Calculations on rhombohedral Sc4PdAu2Ga (space group R-3m) with WC yield a D(E) averaged from about 0.2 eV below to about 0.2 eV above EF of 0.732 states/eV per atom.